DFT results

According to rVV10, FeNb2Te6 (C2/m) has a density of 6.659 g/cm³, a mean distance to the nearest neighbour of 2.732 Å, a lattice constant a of 14.00 Å, a lattice constant b of 3.632 Å, a lattice constant c of 11.33 Å and a β of the conventional cell of 119.3 °. At the DFT (PBEsol) level, orthorhombic FeAgPd5Cu2 (Fmm2) shows a density of 10.99 g/cm³, a mean distance to the nearest neighbour of 2.573 Å, a lattice constant a of 3.933 Å, a lattice constant b of 11.63 Å, a lattice constant c of 10.87 Å and a mean distance from Pd to its 12 nearest neighbours of 2.718 Å. According to r2SCAN meta-GGA, tetragonal Ni2InBi3 (P4_2/mcm) has a density of 10.35 g/cm³, a mean distance to the nearest neighbour of 2.811 Å, a lattice constant a of 6.495 Å, a lattice constant c of 6.539 Å and a mean distance from Bi to its 4 nearest neighbours of 2.827 Å. At the r2SCAN meta-GGA level, orthorhombic ZrTiTaGe2 (Cmmm) shows a density of 8.957 g/cm³, a mean distance to the nearest neighbour of 2.608 Å, a lattice constant a of 9.635 Å, a lattice constant b of 9.830 Å, a lattice constant c of 3.643 Å and a mean distance from Ti to its 6 nearest neighbours of 2.693 Å. At the HSE06 hybrid DFT level, monoclinic Ga6As3P2Sb (Cm) shows a density of 4.939 g/cm³, a mean distance to the nearest neighbour of 2.419 Å, a lattice constant a of 6.952 Å, a lattice constant b of 12.05 Å, a lattice constant c of 7.025 Å and a β of the conventional cell of 109.2 °. At the DFT (PBEsol) level, hexagonal YIr5 (P6/mmm) shows a density of 17.11 g/cm³, a mean distance to the nearest neighbour of 2.686 Å, a lattice constant a of 5.228 Å, a lattice constant c of 4.304 Å and a mean distance from Ir to its 6 nearest neighbours of 2.623 Å. According to r2SCAN meta-GGA, tetragonal Ti6Rh8NiPd (I4/mmm) has a density of 9.212 g/cm³, a mean distance to the nearest neighbour of 2.600 Å, a lattice constant a of 5.980 Å, a lattice constant c of 12.86 Å, a mean distance from Pd to its 12 nearest neighbours of 2.856 Å and a mean distance from Ni to its 12 nearest neighbours of 2.756 Å. According to DFT (PBEsol), orthorhombic Ti2NbTaCo4Si4 (Pmm2) has a density of 7.670 g/cm³, a mean distance to the nearest neighbour of 2.495 Å, a lattice constant a of 3.398 Å, a lattice constant b of 3.745 Å, a lattice constant c of 12.21 Å and a mean distance from Ti to its 12 nearest neighbours of 2.607 Å.